rigid-ion Morse (force field) run on TiSi3O8 (R-3m), R-3m order with 50% unlike pairs finished: E_rel (reference: R3m ordering, 50% unlike pairs) = -0.013 meV/atom